* tetragonal Sc5Se4 (space group No. 87), neutral Sc vacancy (4-fold site), 27-site supercell: r2SCAN density of states within about 0.4 eV of the Fermi level 0.789 states/eV per atom
* Sc4AuGa3 (space group Pmm2): r2SCAN+SOC density of states within about 0.4 eV of the Fermi level 0.724 states/eV per atom
* trigonal NiHf6Se2 (space group No. 157), neutral H interstitial, 27-site supercell: HSE06 density of states within about 0.4 eV of the Fermi level 0.450 states/eV per atom
* hexagonal In2CoZr6 (space group No. 189), Hf incorporated on the Zr sublattice (13-fold site), 1 out of 18: r2SCAN+SOC density of states within about 0.4 eV of the Fermi level 1.060 states/eV per atom
* fluorite-type cobalt disilicide (space group No. 225), Ti incorporated on the Co sublattice, 1 out of 8: r2SCAN density of states within about 0.4 eV of the Fermi level 0.288 states/eV per atom
* monoclinic Cu9Hf2Sc (space group No. 12), Pd incorporated on the Cu sublattice (site 3 of 3), 1 out of 27: HSE06 density of states within about 0.4 eV of the Fermi level 0.591 states/eV per atom
* tetragonal RhIrMnTa (space group No. 119), Co incorporated on the Mn sublattice, 1 out of 8: LDA density of states within about 0.4 eV of the Fermi level 0.914 states/eV per atom, spin polarisation near the Fermi level 3.88 %, net spin moment of the cell 0.966 μB, largest spin moment on one atom 2.830 μB
* rhombohedral Ni2MoSi3 (space group No. 160): r2SCAN density of states within about 0.4 eV of the Fermi level 0.453 states/eV per atom
* trigonal In3Ni2 (space group No. 164), Er incorporated on the In sublattice (11-fold site), 1 out of 18: mBEEF density of states within about 0.4 eV of the Fermi level 0.458 states/eV per atom, spin polarisation near the Fermi level -24.19 %, net spin moment of the cell 2.923 μB, largest spin moment on one atom 2.611 μB
* hexagonal Ta2S3 (space group No. 182): r2SCAN density of states within about 0.4 eV of the Fermi level 0.445 states/eV per atom
* rhombohedral CuNiSr2 (space group No. 160): r2SCAN density of states within about 0.4 eV of the Fermi level 0.666 states/eV per atom
* SrCd2Ge2 (space group I4/mmm): PBEsol density of states within about 0.4 eV of the Fermi level 0.365 states/eV per atom
* Y2TaNbSi2 (space group P-4m2), neutral Nb interstitial, 24-atom cell: r2SCAN density of states within about 0.4 eV of the Fermi level 0.697 states/eV per atom
* Nb3CN2 (space group Cmc21): revTPSS density of states within about 0.4 eV of the Fermi level 0.346 states/eV per atom
* cubic Cr4TaTi (space group No. 216): r2SCAN+rVV10 density of states within about 0.4 eV of the Fermi level 0.667 states/eV per atom
* trigonal ordered PtS0.5Se1.25Te0.25 (space group No. 156), neutral Pt vacancy (site 3 of 4), 36-site supercell: MGGAC density of states within about 0.4 eV of the Fermi level 0.300 states/eV per atom